crystal; case; method; remark; κL [W/m·K]; κL (isotopically pure) [W/m·K]; lattice thermal conductivity κL for 100 nm grains [W/m·K]; lattice thermal diffusivity αL [mm²/s]; isochoric heat capacity per unit volume [MJ/(m³ K)]; heat-capacity-weighted anharmonic linewidth-to-frequency ratio in percent
D0a TaNi3; T = 300 K; r2SCAN; "metallic, and in good metals electrons carry most of the heat; the lattice part leaves out scattering by electrons, so may be too high"; 9.4; 9.8; 6.8; 2.9; 3.21; 0.75